First-principles data

a mean-field microkinetic model on r2SCAN+rVV10//rev-vdW-DF2 (worse than guessing on published processes) predicts that TiAl growth by thermal ALD from alternating pulses of TiCl4 (first) and Al(C2H5)3 (second) on a γ-TiAl(110) substrate with Al termination (doses: 10 Pa for 2 s then 100 Pa for 10 s, with 5 s purges) (remark: this model missed its lab check; saturation is unsure, as dense layers rebuild the surface; the slab's lower magnetic state isn't used; no growth of TiAl, with solid TiC favoured; that may be false, as this functional puts deposition too far uphill; not yet steady; the outcome rests on a by-product's vapour pressure, which is very unsure) has a net GPC (Al, 200 °C) of 0.00 atoms/nm² and a net GPC (Ti, 200 °C) of 0.0050 atoms/nm².

r2SCAN with HSE06 band edges gives interstitial chromium in 2H-aluminium nitride (remark: a lower state may be missing) a maximum stable charge state of 3 e and a lower end of the stable charge-state range of 0.00 e.

HSE06 + a hydrogenic model with r2SCAN's band mass predicts that interstitial Na in 4H-SiC (space group P63mc) (remark: a lower state may be missing; the host's gap may be too narrow; this method missed its lab check) has an ε(0/1+) − Ev of 3.09 eV and an Ec − ε(0/1+) of 0.05 eV.

B2GP-PLYP-D3(BJ)//ωB97X-D3(BJ) predicts that the gas-phase dissociation GeCl2(SMe2) → GeCl2 + Me2S (remark: not checked against measurements) has a bond dissociation energy (BDE) at 0 K of 0.87 eV.

HSE06 on r2SCAN geometries predicts that an O atom (neighbours Ga at 1.78 Å (which has 4 O), Ga at 1.82 Å (3 O); 3.84 Å from the defect) at an O vacancy holding one H (charge -1; as H on metal; the missing O was bonded to 2 Ga and 2 Zn; nearest metals Zn at 1.9 Å, Ga at 2.1 Å, Ga at 2.1 Å, Zn at 2.2 Å and Zn at 3.2 Å) in amorphous Ga-Zn oxide (Ga:Zn = 1:1) (remark: such values missed their lab check; a learned potential made the glass; metals trap two of the electrons, and in HSE06 such forms are almost never as stable as charge +1) has a C_Q (e²qQ/h) of ¹⁷O of 4.81 MHz and a quadrupole asymmetry parameter η of 0.56.

DFT-r2SCAN predicts that an O atom (bonded to 1 In and 3 Zn; 3.68 Å from the defect) at interstitial H (charge -1; as H on metal; nearest metals Zn at 1.7 Å, Zn at 1.7 Å, Zn at 2.6 Å, In at 3.0 Å and Zn at 3.1 Å) in amorphous indium-zinc oxide (1:3 In:Zn) (remark: not checked against measurements; a learned potential made the glass; usually not the lowest form at this charge; includes a lasting rearrangement of the glass; without the cell's charged background, about 0.2 eV higher per unit of positive charge; with the core hole its sign may differ) has an initial-state O 1s binding energy relative to the average for oxygen in the defect-free film of -0.17 eV and a ΔEB(O 1s, initial state) with respect to the same site in the defect-free cell of 0.17 eV.

DFT-r2SCAN predicts that an O atom (neighbours In at 2.06 Å (which has 4 O), In at 2.21 Å (4 O), In at 2.24 Å (5 O); 2.84 Å from the defect) at an O vacancy (charge 0; the missing O was bonded to 3 In; nearest metals In at 1.7 Å, In at 2.0 Å, In at 2.6 Å, In at 3.8 Å and In at 3.8 Å) in amorphous In2O3 (remark: such values missed their lab check; a learned potential made the glass; it may ionize in a larger cell) has a C_Q (e²qQ/h) of ¹⁷O of 5.26 MHz and a quadrupole asymmetry parameter η of 0.29.

r2SCAN ΔSCF on HSE06 geometries gives a Si atom (bonded to 1 H at 1.45 Å and 3 O at 1.62 to 1.64 Å; 3.5 Å into the amorphous SiO2 from the interface) in a stack of Si(110) with an overlayer of SiO2 (model 2) (remark: atoms' shifts narrowly missed their lab check; one small model of the interface; the frozen core made Si's shifts 12% too large in test molecules; includes this model's interface dipole) a Si 2p binding energy shift relative to the average inside the Si layer of 3.37 eV.

r2SCAN+rVV10 on rescaled r2SCAN geometries predicts that the bound S–vacancy pair, with the vacancy on the Al site, in ruthenium monoaluminide (RuAl) (space group #221) (remark: not checked against measurements; the lone vacancy reconstructs, with one Ru atom moved from its own site to a site of Al) has a common logarithm of the vacancy content per matrix atom that puts half of the S in S–vacancy complexes at 100 °C of -73.7, a common logarithm of the vacancy content per matrix atom that puts half of the S in S–vacancy complexes at 400 °C of -40.8 and a common logarithm of the vacancy content per matrix atom that puts half of the S in S–vacancy complexes at 800 °C of -25.5.

scalar-relativistic r2SCAN predicts that a neutral Ti atom interacting with a neutral Mn atom in vacuum (lowest state found, V(r)/(Z_1Z_2e²/4πε_0r)) (remark: not checked against measurements; r2SCAN's free Ti atom has a configuration that isn't the lowest in CCSD(T)) has a screening function at r = 1.4 Å of 0.000334, a screening function at r = 1.5 Å of 3.88e-05, a screening function at r = 1.6 Å of -0.000160 and a screening function at r = 1.8 Å of -0.000304.

RPBE//rev-vdW-DF2 predicts that the reaction Ir(acac)3(g) + 9/2 CH3OH(g) → Ir(s) + 6 CH3CHO(g) + 3/2 C2H4(g) + 9/2 HCHO(g) (acac: acetylacetonate) (remark: this method missed its lab check, putting depositions too far uphill) has a reaction energy from total electronic energies of 4.51 eV, a reaction free energy at 200 °C with each gas at 1 bar of -1.86 eV, a reaction free energy at 300 °C with each gas at 1 bar of -2.98 eV and a reaction free energy at 400 °C with each gas at 1 bar of -4.09 eV.

ωB97X-D3(BJ) predicts that gaseous W(CO)(NO)⁻ (singlet, anion of: carbonyl(nitrosyl)tungsten) has a W–C distance of 1.904 Å, a W–N distance of 1.749 Å and a C–W–N angle of 88 deg.

HISS gives an N dangling bond (backed by two Si) near the interface of nitrided SiO2 on Si0.75Ge0.25(110) strained to Si (0.3 Å into the amorphous SiO2 from interface 2, total charge 0, reaction: N-H → bare N + H in a nearby bond) (remark: one path at one site in one model; the atom ends bonded to another, not bare; the bonds that change differ from those named; not checked against measurements) an activation energy for the reverse reaction, Ea,r of 2.63 eV and an energy of reaction (final minus initial state) of 0.80 eV.

r2SCAN+rVV10 predicts that the 180° domain wall on (010) in polar orthorhombic (Pca21) Hf0.986Si0.014O2 (with the tetragonal pattern kept and the polar layers in register, one random arrangement of 216 sites) (remark: not checked against measurements; the walls aren't all flat; a lower form on the path isn't counted) has a domain wall formation energy (DWE) of 334 mJ/m².

DFT-r2SCAN predicts that interstitial C next to interstitial H in diamond cubic Si (space group Fd-3m) (charge +1, Cs symmetry) has a bond length r(C–H) at the defect centre (64-site cell, one-point Brillouin-zone sampling) of 1.097 Å and a net integrated spin magnetization of 0 μB.

r2SCAN+rVV10 gives the reaction Hf-O + HF → Hf-F + H-O of one molecule with one Hf-O bond in a-HfO2 (single reaction site chosen for low ETS and low E_product, 1.92 Å bond, first shell of attacked Hf: 7 O, of leaving O: 2 Hf, θ(Hf–O–Hf) = 113°) (remark: a learned potential made the glass) a calculated Γ-point band gap of the cell before the molecule is introduced of 4.54 eV.